Relaxed structures from a DFT study of Cl on S's site at the Zn core of the 30° Shockley partial in ZnS (F-43m)

They can include metastable forms and reference structures, such as a clean host or a free molecule. Learned potentials proposed many of the starting structures, and made any amorphous part.

The defect in the perfect supercell (ClS287Zn288), relaxed in r2SCAN:
576
Lattice="19.8046 -18.672 0 19.8046 18.672 0 0 0 15.2456" pbc="T T T"
S 19.806 -16.338 0
Zn 22.008 -15.56 0
S 15.405 -13.221 0
S 22.005 -13.226 0
Zn 24.205 -12.451 0
Zn 17.607 -12.444 0
S 11.004 -10.111 -0.001
S 17.604 -10.112 0
S 24.203 -10.116 0
Zn 13.204 -9.332 0
Zn 19.804 -9.335 0
Zn 26.401 -9.344 0.003
S 13.204 -7 -0.001
S 19.804 -7.002 -0.001
S 26.402 -7.005 0
Zn 8.805 -6.222 -0.001
Zn 15.404 -6.222 0
Zn 22.001 -6.225 0
Zn 28.595 -6.243 0.02
S 8.804 -3.889 -0.001
S 15.404 -3.889 0
S 22.003 -3.891 0
S 35.216 -3.9 0.017
Zn 4.407 -3.111 -0.001
Zn 11.005 -3.111 -0.001
Zn 17.604 -3.112 0
Zn 24.197 -3.11 0.001
S 4.403 -0.778 -0.001
S 11.004 -0.777 -0.001
S 17.605 -0.778 0
S 24.204 -0.778 0
S 37.41 -0.778 0
Zn 0.009 0.003 0
Zn 6.605 0 -0.001
Zn 13.205 -0.001 -0.001
Zn 19.804 0 0
Zn 26.396 0.009 0.006
Zn 33.022 0.018 0.02
S 6.603 2.334 -0.001
S 13.205 2.334 -0.001
S 19.807 2.333 0
S 26.407 2.337 0
S 33.01 2.34 0
Zn 8.804 3.109 0
Zn 15.406 3.108 -0.001
Zn 22.006 3.112 0
Zn 28.603 3.122 0.001
Zn 35.214 3.122 0.003
S 8.803 5.446 0
S 15.407 5.445 -0.001
S 22.009 5.445 0
S 28.609 5.45 -0.001
Zn 11.004 6.216 0
Zn 17.61 6.218 0
Zn 24.208 6.225 0
Zn 30.809 6.231 0
S 11.005 8.558 -0.001
S 17.61 8.555 0.001
S 24.209 8.558 -0.001
Zn 13.211 9.309 0.008
Zn 19.813 9.332 0
Zn 26.409 9.338 0
S 13.217 11.668 0.016
S 19.811 11.668 0.001
S 26.409 11.671 -0.001
Zn 22.015 12.447 0
S 22.008 14.781 -0.001
Zn 17.633 15.563 0.008
Zn 30.7 -3.033 0.189
Zn 18.71 -15.556 1.906
S 18.705 -13.224 1.905
S 25.306 -13.227 1.905
Zn 14.306 -12.442 1.906
Zn 20.906 -12.447 1.906
S 14.304 -10.111 1.905
S 20.904 -10.114 1.905
S 27.505 -10.117 1.906
Zn 9.904 -9.332 1.905
Zn 16.505 -9.333 1.905
Zn 23.102 -9.338 1.906
S 9.904 -7 1.905
S 16.504 -7 1.905
S 23.103 -7.004 1.905
S 29.705 -7.01 1.912
Zn 12.104 -6.222 1.905
Zn 18.703 -6.223 1.905
Zn 25.299 -6.228 1.909
Zn 31.896 -6.243 1.923
S 5.504 -3.889 1.905
S 12.104 -3.888 1.905
S 18.704 -3.89 1.905
S 25.3 -3.893 1.905
S 31.924 -3.9 1.916
Zn 7.705 -3.111 1.905
Zn 14.304 -3.111 1.905
Zn 20.902 -3.112 1.906
Zn 27.486 -3.109 1.919
Zn 34.123 -3.093 1.922
S 1.103 -0.778 1.905
S 7.704 -0.777 1.905
S 14.305 -0.777 1.905
S 20.905 -0.779 1.906
S 27.509 -0.779 1.904
S 34.115 -0.771 1.912
Zn 3.306 0 1.905
Zn 9.904 -0.001 1.905
Zn 16.505 -0.001 1.905
Zn 23.102 0.002 1.907
Zn 29.699 0.021 1.92
Zn 36.323 0.01 1.91
S 3.302 2.334 1.905
S 9.904 2.334 1.905
S 16.506 2.333 1.905
S 23.107 2.334 1.905
S 29.709 2.342 1.905
S 36.311 2.338 1.906
Zn 5.503 3.11 1.905
Zn 12.105 3.108 1.905
Zn 18.707 3.109 1.905
Zn 25.305 3.116 1.907
Zn 31.91 3.123 1.909
S 12.105 5.445 1.905
S 18.709 5.444 1.906
S 25.309 5.447 1.905
S 31.909 5.451 1.905
Zn 7.701 6.218 1.906
Zn 14.308 6.214 1.907
Zn 20.909 6.222 1.905
Zn 27.507 6.229 1.906
S 14.311 8.553 1.91
S 20.91 8.556 1.905
S 27.509 8.56 1.905
Zn 9.9 9.32 1.91
Zn 16.514 9.327 1.907
Zn 23.111 9.335 1.905
S 16.511 11.666 1.908
S 23.11 11.669 1.905
Zn 18.717 12.443 1.907
Zn 25.311 12.449 1.905
S 18.712 14.778 1.91
Zn 20.917 15.561 1.907
S 19.807 -16.337 3.811
Zn 22.009 -15.559 3.811
S 15.405 -13.223 3.811
S 22.006 -13.226 3.811
Zn 24.206 -12.45 3.811
Zn 17.606 -12.445 3.811
S 11.004 -10.111 3.811
S 17.604 -10.112 3.811
S 24.205 -10.115 3.811
Zn 13.204 -9.332 3.811
Zn 19.804 -9.335 3.811
Zn 26.403 -9.341 3.813
S 13.204 -7 3.811
S 19.804 -7.002 3.811
S 26.404 -7.005 3.812
Zn 8.805 -6.222 3.811
Zn 15.404 -6.222 3.811
Zn 22.002 -6.225 3.812
Zn 28.599 -6.228 3.819
S 8.804 -3.889 3.811
S 15.404 -3.889 3.811
S 22.004 -3.891 3.811
S 28.609 -3.892 3.81
S 35.215 -3.892 3.812
Zn 4.408 -3.111 3.811
Zn 11.005 -3.111 3.811
Zn 17.603 -3.112 3.811
Zn 24.2 -3.111 3.814
Zn 30.804 -3.108 3.83
S 4.404 -0.778 3.811
S 11.004 -0.777 3.811
S 17.605 -0.778 3.811
S 24.207 -0.779 3.811
S 30.811 -0.778 3.81
S 37.414 -0.778 3.812
Zn 0.008 0.003 3.812
Zn 6.605 0 3.811
Zn 13.205 -0.001 3.811
Zn 19.804 0 3.811
Zn 26.403 0.004 3.813
Zn 33.01 0.011 3.819
S 6.603 2.334 3.811
S 13.205 2.334 3.811
S 19.807 2.333 3.811
S 26.409 2.334 3.811
S 33.01 2.338 3.812
Zn 8.804 3.109 3.811
Zn 15.406 3.108 3.811
Zn 22.006 3.112 3.811
Zn 28.605 3.119 3.814
Zn 35.213 3.119 3.813
S 8.803 5.444 3.811
S 15.408 5.443 3.811
S 22.009 5.445 3.811
S 28.609 5.449 3.811
Zn 11.004 6.216 3.812
Zn 17.609 6.219 3.811
Zn 24.208 6.225 3.811
Zn 30.808 6.23 3.811
S 11.005 8.554 3.812
S 17.61 8.555 3.812
S 24.209 8.558 3.811
Zn 13.206 9.326 3.814
Zn 19.812 9.332 3.811
Zn 26.41 9.338 3.811
S 13.209 11.665 3.813
S 19.811 11.667 3.812
S 26.409 11.671 3.811
Zn 15.412 12.444 3.813
Zn 22.013 12.447 3.811
S 22.01 14.781 3.811
Zn 17.616 15.563 3.814
Zn 18.709 -15.556 5.717
S 18.705 -13.225 5.717
S 25.307 -13.227 5.717
Zn 14.305 -12.443 5.716
Zn 20.906 -12.447 5.717
S 14.304 -10.111 5.716
S 20.904 -10.114 5.717
S 27.507 -10.116 5.717
Zn 9.904 -9.332 5.716
Zn 16.504 -9.333 5.716
Zn 23.103 -9.338 5.717
S 9.904 -7 5.716
S 16.504 -7.001 5.717
S 23.104 -7.003 5.717
S 29.709 -7.006 5.717
Zn 12.104 -6.222 5.716
Zn 18.703 -6.223 5.717
Zn 25.3 -6.226 5.717
Zn 31.907 -6.233 5.716
S 5.505 -3.89 5.716
S 12.104 -3.888 5.717
S 18.704 -3.89 5.717
S 25.307 -3.892 5.717
S 31.917 -3.896 5.716
Zn 7.706 -3.111 5.716
Zn 14.304 -3.111 5.717
Zn 20.902 -3.112 5.717
Zn 27.502 -3.11 5.717
Zn 34.117 -3.107 5.716
S 1.104 -0.778 5.717
S 7.704 -0.777 5.717
S 14.305 -0.777 5.717
S 20.907 -0.779 5.717
S 27.509 -0.779 5.717
S 34.113 -0.777 5.717
Zn 3.307 0.001 5.717
Zn 9.905 -0.001 5.717
Zn 16.505 -0.002 5.717
Zn 23.104 0.001 5.717
Zn 29.705 0.006 5.717
Zn 36.316 0.006 5.716
S 3.303 2.334 5.717
S 9.904 2.333 5.717
S 16.507 2.333 5.717
S 23.108 2.334 5.717
S 29.71 2.335 5.717
S 36.311 2.336 5.717
Zn 5.504 3.11 5.717
Zn 12.105 3.108 5.717
Zn 18.707 3.11 5.717
Zn 25.306 3.114 5.717
Zn 31.909 3.121 5.717
S 12.106 5.444 5.717
S 18.709 5.444 5.717
S 25.309 5.446 5.717
S 31.909 5.45 5.716
Zn 7.702 6.219 5.717
Zn 14.307 6.217 5.716
Zn 20.909 6.222 5.717
Zn 27.507 6.229 5.716
S 14.309 8.554 5.716
S 20.91 8.556 5.716
S 27.509 8.56 5.716
Zn 9.901 9.328 5.717
Zn 16.511 9.33 5.716
Zn 23.111 9.336 5.716
S 16.509 11.667 5.716
S 23.11 11.669 5.716
Zn 18.713 12.445 5.716
Zn 25.311 12.449 5.716
S 18.711 14.78 5.716
Zn 20.914 15.561 5.716
S 19.807 -16.337 7.622
Zn 22.009 -15.559 7.622
S 15.405 -13.223 7.622
S 22.006 -13.226 7.622
Zn 24.206 -12.45 7.622
Zn 17.606 -12.445 7.622
S 11.004 -10.111 7.622
S 17.604 -10.112 7.622
S 24.205 -10.115 7.622
Zn 13.204 -9.332 7.622
Zn 19.804 -9.335 7.622
Zn 26.403 -9.341 7.621
S 13.204 -7 7.622
S 19.803 -7.002 7.622
S 26.404 -7.005 7.622
Zn 8.805 -6.222 7.622
Zn 15.404 -6.222 7.622
Zn 22.001 -6.225 7.622
Zn 28.599 -6.228 7.614
S 8.804 -3.889 7.622
S 15.404 -3.889 7.622
S 22.004 -3.891 7.622
S 28.609 -3.892 7.624
S 35.216 -3.892 7.62
Zn 4.407 -3.112 7.622
Zn 11.005 -3.111 7.622
Zn 17.603 -3.112 7.622
Zn 24.199 -3.111 7.619
Zn 30.805 -3.109 7.604
S 4.403 -0.778 7.622
S 11.004 -0.777 7.622
S 17.605 -0.778 7.622
S 24.207 -0.779 7.622
S 30.811 -0.778 7.623
S 37.414 -0.778 7.621
Zn 0.008 0.003 7.621
Zn 6.605 -0.001 7.622
Zn 13.205 -0.001 7.622
Zn 19.804 0 7.622
Zn 26.403 0.003 7.62
Zn 33.01 0.011 7.614
S 6.603 2.334 7.622
S 13.205 2.334 7.623
S 19.807 2.333 7.622
S 26.409 2.334 7.622
S 33.01 2.339 7.621
Zn 8.804 3.109 7.622
Zn 15.406 3.108 7.622
Zn 22.006 3.112 7.622
Zn 28.605 3.119 7.619
Zn 35.213 3.119 7.62
S 8.803 5.444 7.622
S 15.408 5.443 7.622
S 22.009 5.445 7.622
S 28.609 5.449 7.622
Zn 11.004 6.216 7.621
Zn 17.609 6.219 7.622
Zn 24.208 6.225 7.622
Zn 30.808 6.23 7.622
S 11.005 8.554 7.621
S 17.61 8.555 7.621
S 24.209 8.558 7.622
Zn 13.206 9.325 7.619
Zn 19.812 9.332 7.621
Zn 26.41 9.338 7.622
S 13.209 11.665 7.62
S 19.811 11.667 7.621
S 26.409 11.671 7.622
Zn 15.412 12.444 7.619
Zn 22.013 12.447 7.622
S 22.01 14.781 7.621
Zn 17.616 15.563 7.619
Zn 18.71 -15.555 9.527
S 18.705 -13.224 9.528
S 25.306 -13.227 9.528
Zn 14.306 -12.442 9.527
Zn 20.906 -12.447 9.528
S 14.304 -10.111 9.528
S 20.904 -10.114 9.528
S 27.505 -10.117 9.527
Zn 9.904 -9.332 9.528
Zn 16.505 -9.333 9.528
Zn 23.102 -9.338 9.527
S 9.904 -7 9.528
S 16.504 -7 9.528
S 23.103 -7.004 9.528
S 29.705 -7.01 9.521
Zn 12.104 -6.222 9.528
Zn 18.703 -6.223 9.528
Zn 25.298 -6.228 9.524
Zn 31.896 -6.243 9.509
S 5.504 -3.889 9.528
S 12.104 -3.888 9.528
S 18.704 -3.89 9.528
S 25.3 -3.893 9.528
S 31.924 -3.901 9.518
Zn 7.705 -3.111 9.528
Zn 14.304 -3.111 9.528
Zn 20.902 -3.112 9.527
Zn 27.486 -3.109 9.514
Zn 34.123 -3.093 9.509
S 1.103 -0.778 9.528
S 7.704 -0.777 9.528
S 14.305 -0.777 9.528
S 20.905 -0.779 9.528
S 27.509 -0.779 9.529
S 34.115 -0.771 9.521
Zn 3.306 0 9.528
Zn 9.904 -0.001 9.528
Zn 16.505 -0.001 9.528
Zn 23.102 0.002 9.526
Zn 29.699 0.021 9.513
Zn 36.323 0.01 9.523
S 3.302 2.334 9.528
S 9.904 2.334 9.528
S 16.506 2.333 9.528
S 23.107 2.334 9.528
S 29.709 2.342 9.528
S 36.311 2.338 9.527
Zn 5.503 3.11 9.528
Zn 12.105 3.108 9.528
Zn 18.707 3.109 9.528
Zn 25.305 3.116 9.526
Zn 31.91 3.123 9.524
S 12.105 5.445 9.528
S 18.709 5.444 9.527
S 25.309 5.447 9.528
S 31.909 5.451 9.528
Zn 7.701 6.218 9.527
Zn 14.307 6.214 9.527
Zn 20.909 6.222 9.528
Zn 27.507 6.229 9.527
S 14.31 8.553 9.523
S 20.91 8.556 9.528
S 27.509 8.56 9.528
Zn 9.9 9.32 9.523
Zn 16.514 9.327 9.526
Zn 23.111 9.335 9.528
S 16.511 11.666 9.525
S 23.11 11.669 9.527
Zn 18.717 12.443 9.526
Zn 25.311 12.449 9.528
S 18.712 14.778 9.523
Zn 20.917 15.561 9.526
Zn 30.699 -3.034 11.246
S 19.806 -16.338 11.434
Zn 22.008 -15.56 11.433
S 15.405 -13.221 11.433
S 22.005 -13.226 11.434
Zn 24.205 -12.451 11.433
Zn 17.607 -12.444 11.433
S 11.004 -10.111 11.434
S 17.604 -10.112 11.434
S 24.203 -10.116 11.433
Zn 13.204 -9.332 11.433
Zn 19.804 -9.335 11.433
Zn 26.401 -9.344 11.431
S 13.204 -7 11.434
S 19.804 -7.002 11.434
S 26.402 -7.005 11.433
Zn 8.805 -6.222 11.434
Zn 15.404 -6.222 11.434
Zn 22.001 -6.225 11.433
Zn 28.595 -6.243 11.412
S 8.804 -3.889 11.434
S 15.404 -3.889 11.434
S 22.003 -3.891 11.434
S 28.592 -3.9 11.44
S 35.215 -3.901 11.417
Zn 4.407 -3.111 11.434
Zn 11.005 -3.111 11.434
Zn 17.603 -3.112 11.434
Zn 24.197 -3.11 11.433
S 4.403 -0.778 11.434
S 11.004 -0.777 11.434
S 17.605 -0.778 11.434
S 24.204 -0.778 11.433
S 30.812 -0.758 11.439
S 37.41 -0.779 11.434
Zn 0.008 0.003 11.433
Zn 6.605 0 11.434
Zn 13.205 -0.001 11.434
Zn 19.804 0 11.433
Zn 26.396 0.009 11.427
Zn 33.022 0.019 11.412
S 6.603 2.334 11.434
S 13.205 2.334 11.434
S 19.807 2.333 11.434
S 26.407 2.337 11.433
S 33.01 2.341 11.433
Zn 8.804 3.109 11.434
Zn 15.406 3.108 11.434
Zn 22.006 3.112 11.433
Zn 28.603 3.122 11.432
Zn 35.214 3.122 11.43
S 8.803 5.446 11.434
S 15.407 5.445 11.434
S 22.009 5.445 11.433
S 28.609 5.45 11.434
Zn 11.004 6.216 11.433
Zn 17.61 6.218 11.433
Zn 24.208 6.225 11.433
Zn 30.809 6.231 11.433
S 11.005 8.558 11.434
S 17.61 8.554 11.432
S 24.209 8.558 11.433
Zn 13.211 9.31 11.424
Zn 19.813 9.332 11.433
Zn 26.409 9.338 11.433
S 13.216 11.668 11.417
S 19.811 11.668 11.432
S 26.409 11.671 11.433
Zn 15.432 12.429 11.435
Zn 22.015 12.447 11.433
S 22.009 14.781 11.434
Zn 17.632 15.562 11.424
Zn 18.712 -15.554 13.339
S 18.705 -13.223 13.339
S 25.305 -13.228 13.339
Zn 14.305 -12.442 13.339
Zn 20.906 -12.447 13.339
S 14.304 -10.111 13.339
S 20.904 -10.114 13.339
S 27.501 -10.118 13.339
Zn 9.904 -9.332 13.339
Zn 16.504 -9.333 13.339
Zn 23.103 -9.338 13.339
S 9.904 -7 13.339
S 16.504 -7.001 13.339
S 23.104 -7.003 13.339
S 29.689 -7.003 13.339
Zn 31.91 -6.458 13.34
Zn 12.104 -6.221 13.339
Zn 18.703 -6.223 13.339
Zn 25.299 -6.227 13.34
S 5.504 -3.89 13.339
S 12.104 -3.888 13.339
S 18.704 -3.89 13.339
S 25.302 -3.892 13.34
Cl 31.91 -3.891 13.34
Zn 7.705 -3.111 13.339
Zn 14.304 -3.111 13.339
Zn 20.901 -3.112 13.339
Zn 27.482 -3.094 13.339
Zn 34.333 -3.032 13.34
S 1.102 -0.779 13.339
S 7.704 -0.777 13.339
S 14.305 -0.777 13.339
S 20.905 -0.778 13.339
S 27.499 -0.772 13.339
S 34.105 -0.758 13.339
Zn 3.305 0 13.339
Zn 9.905 -0.001 13.339
Zn 16.505 -0.001 13.339
Zn 23.102 0.002 13.339
Zn 29.683 0.019 13.339
Zn 36.331 0.02 13.339
S 3.301 2.333 13.339
S 9.904 2.335 13.339
S 16.506 2.333 13.339
S 23.107 2.334 13.339
S 29.708 2.34 13.339
S 36.31 2.342 13.339
Zn 5.503 3.109 13.339
Zn 12.105 3.109 13.339
Zn 18.707 3.11 13.339
Zn 25.304 3.116 13.339
Zn 31.909 3.122 13.339
S 12.105 5.446 13.339
S 18.708 5.444 13.339
S 25.308 5.448 13.339
S 31.909 5.45 13.339
Zn 7.7 6.215 13.339
Zn 14.307 6.216 13.339
Zn 20.909 6.222 13.339
Zn 27.507 6.229 13.339
S 14.307 8.558 13.339
S 20.91 8.556 13.339
S 27.509 8.561 13.339
Zn 9.892 9.311 13.339
Zn 16.515 9.321 13.339
Zn 23.111 9.336 13.339
S 16.517 11.662 13.339
S 23.11 11.669 13.339
Zn 18.724 12.444 13.339
Zn 25.311 12.449 13.339
S 18.707 14.78 13.339
Zn 20.915 15.561 13.339
S 28.592 -3.9 15.239
S 30.812 -0.758 15.24
Zn 15.432 12.429 15.243
